Cu3 Fe1 (space group I4/mmm) | HSE06 | ΔH_f 0.1 eV/atom
O10 Pb4 Zr3 (space group I4/mmm) | PBEsol | ΔH_f -2.3 eV/atom